According to PBEsol on HSE06 geometries, a C–C defect pair (C_Si–C_i) in diamond cubic Si (charge -1, spin 1/2, about C2v symmetry, nucleus: Si with 4 Si at 2.34 to 2.35 Å, 4.43 Å from the atom with the most spin, mean of 4 alike) has a net spin on the atom (in its Voronoi cell) of 0.015 electrons.